compound  space group  system  functional  result
ordered PtS0.8Se0.6Te0.6  P3m1, trigonal  neutral interstitial tellurium, 45-atom supercell  HSE06+D3(BJ)  density of states within about 0.4 eV of the Fermi level 0.183 states/eV per atom
CrRh3  Pm-3m, cubic  chromium-site titanium, sublattice concentration 1/8  hybrid DFT (HSE06)  density of states within about 0.4 eV of the Fermi level 0.730 states/eV per atom; spin polarisation near the Fermi level 18.30 %; net spin moment of the cell 14.83 μB; largest spin moment on one atom 3.340 μB